Computed values

RuSn₂ in Fm3̄m
functional: PET-MAD-S 1.6 (machine-learned potential)
enthalpy of formation: -0.02 eV/atom